According to PBE+D4, a 2D form of Bi2S3Sb2Se3 (Cm) (1L) (remark: doubtful) has a VBM depth below vacuum of 5.91 eV.

At the vdW-DF-cx level, a sheet of 2H-WSSe (P63mc) (2 layers) (remark: doubtful) shows a VBM depth below vacuum of 4.48 eV.

At the LDA level, the (11-20) face of Ge3Si2Sn (P3m1) (4.1 Å film with H-terminated surfaces) shows a VBM depth below vacuum of 5.09 eV.

According to MS2, the (010) face of As2GaIn3P2 (Cm) (thickness t = 10.4 Å) has a VBM depth below vacuum of 5.22 eV.

According to PBE0@PBE, the (11-20) face of CdSSeZn (P3m1) (thickness t = 8.2 Å) has a VBM depth below vacuum of 7.07 eV.

At the GGA-PBE level, the (10-10) face of wurtzite AlN (thickness t = 10.8 Å) shows a VBM depth below vacuum of 5.65 eV. As measured, AlN (P63mc) has an ionisation energy of 9.5 eV (air-exposed epitaxial film, unchanged after sputter and anneal, synchrotron ARUPS).

According to GGA-PBEsol, the (110) face of ClINaRb (P4mm) (thickness t = 12.9 Å) has a VBM depth below vacuum of 5.75 eV.

According to LDA, a 2D form of yttrium bromide YBr3 (C2/m) (3-layer stack) has a VBM depth below vacuum of 7.44 eV.